Calculated properties

## monoclinic HfO2, S–N complex (S_O–N_i), charge -3, on the O site with 3 Hf at 2.04 to 2.14 Å
DFT-r2SCAN results
QTAIM charge of a single Hf atom 3.9 Å away from the defect centre: 2.52 e
QTAIM charge of a single O atom 3.9 Å away from the defect centre: -1.28 e
QTAIM charge of a single O atom 4.0 Å away from the defect centre: -1.29 e
QTAIM charge of a single O atom 4.1 Å away from the defect centre: -1.35 e
QTAIM charge of a single O atom 4.2 Å away from the defect centre: -1.35 e
QTAIM charge of a single Hf atom 4.7 Å away from the defect centre: 2.64 e